Formula; Space group; Case; Method; Remark; Result
Nb₃CN₂; P2₁; -; DFT-PBEsol; doubtful: it relaxed to a cell whose proportions differ from the given one's by over 8%; "electronic density of states near the Fermi level (within about 0.4 eV) 0.343 states/eV per atom; Hill shear modulus 190.6 GPa; Young's modulus (Voigt–Reuss–Hill average) 479.9 GPa; Poisson's ratio (Voigt–Reuss–Hill average) 0.259; longitudinal sound speed in the polycrystalline material 8.386 km/s; S-wave velocity of the polycrystalline material 4.785 km/s"
Hf₂Nb₂TiC₅ (hafnium niobium titanium carbide); R3m; neutral Nb vacancy (VNb) (site 1 of 2), 40-atom cell; rev-vdW-DF2; -; electronic density of states near the Fermi level (within about 0.4 eV) 0.298 states/eV per atom